{"formula": "Sc5HfAu4", "sg": "P4/mmm", "xc": "DFT (r2SCAN)", "density [g/cm³]": 9.816, "mean distance to the nearest neighbour [Å]": 2.950, "lattice constant a [Å]": 3.333, "lattice constant c [Å]": 18.14, "mean distance from the Au site to its 8 nearest neighbours [Å]": 2.924}
{"formula": "NbCo4Ge5", "sg": "P4/mmm", "xc": "DFT-PBEsol", "energy of formation [eV/atom]": -0.12}
{"formula": "MoPd8", "sg": "I4/mmm", "xc": "GFN1-xTB (tight binding)", "lowest optical phonon at the zone centre (negative if imaginary) [cm⁻¹]": 36.63}
{"formula": "PdNiSn4", "sg": "P4/mmm", "case": "uniaxial [001] strain of +2.25%", "xc": "DFT-PBEsol", "volume [Å³/atom]": 21.2}
{"formula": "Ge3SiC4", "sg": "P-6m2", "case": "uniaxial [11-20] strain of -2%", "xc": "GFN1-xTB (tight binding)", "remark": "doubtful: it relaxed to a cell whose proportions differ from the given one's by over 8%", "hole mass (harmonic mean over directions) [m_e]": 1.590, "energy relative to the unstrained cell [meV/atom]": 6.953, "uniaxial stress, positive in tension [GPa]": -6.029}
{"formula": "Mg2MnN3", "sg": "P-1", "xc": "BEEF-vdW", "computed smallest direct gap [eV]": 0.346}
{"formula": "In3GaAsSb3", "sg": "R3m", "case": "biaxially strained by -0.8% in the (10-10) plane", "xc": "DFT-PBEsol", "volume [Å³/atom]": 31.2}
{"formula": "PbZrN2", "sg": "R-3m", "xc": "hybrid DFT (HSE06)", "lowest optical phonon at the zone centre (negative if imaginary) [cm⁻¹]": -120.2}
{"formula": "In5N4Sb", "sg": "R3m", "xc": "DFT-PBEsol", "density of states within about 0.2 eV of the Fermi level [states/eV per atom]": 0.151}
{"formula": "BeHg3S4", "sg": "P-43m", "case": "biaxially strained by +2.4% in the (001) plane", "xc": "PBEsol+D3(BJ)", "computed band gap [eV]": 0.29}
{"formula": "Sc5P4Sb", "sg": "R-3m", "case": "keeping the Y5P4Sb lattice", "xc": "DFT (r2SCAN)", "mean distance to the nearest neighbour [Å]": 2.843, "mean distance from the Sc site to its 6 nearest neighbours [Å]": 2.894}
{"formula": "Cu3Pb", "sg": "R-3m", "xc": "MS-B86bl", "remark": "doubtful: it includes the strain energy of another functional's geometry", "energy of formation [eV/atom]": 0.13}
{"formula": "Ta2TiSi2C5", "sg": "P3m1", "case": "20 GPa", "xc": "OFR2", "volume [Å³/atom]": 11.4}
{"formula": "VPd2Au", "sg": "R-3m", "xc": "DFT (r2SCAN)", "volume [Å³/atom]": 15.2}
{"formula": "ZnCuHf2O6", "sg": "R3", "xc": "MACE-MPA-0 (machine-learned potential)", "lowest optical phonon at the zone centre (negative if imaginary) [cm⁻¹]": 96.96}
{"formula": "Li3BiSe4", "sg": "I-42m", "xc": "DFT (r2SCAN)", "remark": "doubtful", "mean electron mass [m_e]": 0.58}
{"formula": "InGaZnO4", "sg": "R3m", "case": "+3% biaxial strain in the (11-20) plane", "xc": "r2SCAN+D4", "hole mass (harmonic mean over directions) [m_e]": 1.170}
{"formula": "La6GdSe8", "sg": "Fm-3m", "xc": "DFT-PBEsol", "volume [Å³/atom]": 28.7}
{"formula": "NiSb4Te7", "sg": "P-3m1", "case": "2 GPa", "xc": "optPBE-vdW", "remark": "doubtful: the average over energy may be far from the value at the Fermi level itself, and can even change the other way", "density of states within about 0.4 eV of the Fermi level [states/eV per atom]": 0.472}
{"formula": "CaHfPb2O6", "sg": "P4mm", "xc": "TASK", "mean electron mass [m_e]": 0.28}
{"formula": "FePt2Ni", "sg": "P4/mmm", "xc": "DFT (r2SCAN)", "density of states within about 0.2 eV of the Fermi level [states/eV per atom]": 0.596, "mean Fermi velocity [10⁵ m/s]": 4.268, "spin polarisation near the Fermi level [%]": -53.53, "largest spin moment on one atom [μB]": 3.416}
{"formula": "Al8P5As3", "sg": "Amm2", "case": "Amm2 atomic arrangement with 54% mixed pairs", "xc": "MACE-MPA-0 (machine-learned potential)", "volume [Å³/atom]": 21.6}
{"formula": "HgSnSeTe", "sg": "Amm2", "xc": "rVV10", "density of states within about 0.2 eV of the Fermi level [states/eV per atom]": 0.428, "mean Fermi velocity [10⁵ m/s]": 8.541}
{"formula": "Hf2ZrS3Te3", "sg": "P3m1", "xc": "r2SCAN+rVV10", "computed band gap [eV]": 0.00}
{"formula": "ScIn3S6", "sg": "R-3", "xc": "PET-MAD-S 1.6 (machine-learned potential)", "shear modulus (Hill average) [GPa]": 28.72, "Young's modulus (Hill average) [GPa]": 77.08, "highest zone-centre vibration of the computed cell [cm⁻¹]": 356.3, "energy relative to the R3 order [meV/atom]": -13.69, "Poisson's ratio (Hill average)": 0.342, "longitudinal speed of sound in a polycrystal [km/s]": 5.218}
{"formula": "Bi5As4Te", "sg": "Immm", "case": "1 GPa", "xc": "mBEEF", "density of states within about 0.2 eV of the Fermi level [states/eV per atom]": 0.356}
{"formula": "Na2HgMnCl6", "sg": "R3", "case": "spins alternating (10-11) planes", "xc": "DFT (r2SCAN)", "volume [Å³/atom]": 23.9}
{"formula": "CsTmO2", "sg": "R-3m", "case": "keeping the RbTmO2 lattice", "xc": "HSEsol", "net moment [μB/atom]": 0.50}
{"formula": "NbPt4S6Se4", "sg": "P3m1", "xc": "DFT-PBEsol", "density of states within about 0.4 eV of the Fermi level [states/eV per atom]": 0.230}
{"formula": "NaPdAu3C6N6", "sg": "P312", "case": "at 4 GPa", "xc": "DFT (r2SCAN)", "lattice constant a [Å]": 5.942, "lattice constant c [Å]": 8.301, "density [g/cm³]": 5.733, "mean distance to the nearest neighbour [Å]": 1.442, "shortest distance from Pd to its first shell of neighbours [Å]": 2.153, "longest distance from Pd to its first shell of neighbours [Å]": 2.153}
{"formula": "NaAg3HfTe4", "sg": "P-43m", "xc": "M06-SX", "computed band gap [eV]": 2.46}
{"formula": "Y2Si2O7", "sg": "P21/m", "case": "-1% biaxial strain in the (010) plane", "xc": "DFT-PBEsol", "mean electron mass [m_e]": 0.48}